crystal, symmetry, system, theory, remark, formation enthalpy [eV]
orthorhombic TiWB2, Pmc21, "neutral B self-interstitial (B_i), pure-element reservoirs, 32-atom supercell", DFT-PBEsol, -, 3.69
rhombohedral CdAl4P4Se, R3m, "neutral Al self-interstitial (Al_i), pure-element reservoirs, 40-atom supercell", DFT-HSE06, -, 3.76
trigonal InAl5N6, P3m1, "neutral In vacancy (VIn), pure-element reservoirs, 48-atom supercell", DFT-PBEsol, -, 5.26
CaZnGa3, I-4m2, "neutral Ga vacancy (5-fold site), 25-atom cell, from the pure elements", DFT-PBEsol, -, 1.10
triclinic IrGeSe, P-1, "neutral Se vacancy (VSe), pure-element reservoirs, 36-atom supercell", DFT-PBEsol, -, 3.68
orthorhombic CoNiInSb, Pmma, "neutral Co antisite on the Sb site (CoSb), pure-element reservoirs, 32-atom supercell", DFT-PBEsol, -, 2.82
trigonal CdHg3Zn2S6, P3m1, "neutral S vacancy (VS) (site 1 of 6), pure-element reservoirs, 36-atom supercell", r2SCAN+SOC, doubtful: it includes the strain energy of another functional's geometry, 1.89
orthorhombic MnPt3O6, Cmmm, "neutral O self-interstitial (O_i), pure-element reservoirs, 30-atom supercell", DFT-HSE06, not the ground state; doubtful: it includes the strain energy of another functional's geometry, 2.78
monoclinic Cu6Zn5Ge, P2/m, "neutral Cu vacancy (VCu) (next to 4 Cu, 1 Ge and 7 Zn), pure-element reservoirs, 24-atom supercell", DFT (LDA), doubtful: it includes the strain energy of another functional's geometry, 0.67
Ta5CN4, P-6m2, "neutral Ta vacancy (site 1 of 3), 40-atom cell, from the pure elements", DFT-r2SCAN, -, 3.97
Ba2H3I, P-3m1, "neutral F interstitial, 24-atom cell, from the pure elements", DFT-HSE06, -, -2.71
cubic TaMn4Zn, F-43m, "neutral Mn antisite on the Zn site (MnZn), pure-element reservoirs, 24-atom supercell", DFT-PBEsol, doubtful, -0.14
SrBiBS4, P-1, "neutral H interstitial, 28-atom cell, from the pure elements", DFT-HSE06, doubtful: it includes the strain energy of another functional's geometry, 1.77
tetragonal LaAgOSe, P4/nmm, "neutral H in an interstitial position (H_i), pure-element reservoirs, 32-atom supercell", DFT-HSE06, doubtful: it includes the strain energy of another functional's geometry, 2.39
La2Pd4As3Te, P-4m2, "neutral As vacancy (5-fold site), 30-atom cell, from the pure elements", r2SCAN+SOC, doubtful: it includes the strain energy of another functional's geometry, 2.23
hexagonal Ta4Cu3, P6/mmm, "neutral Ta vacancy (VTa) (14-fold site), 28-atom supercell, Cu-rich conditions", DFT-PBEsol, -, 2.37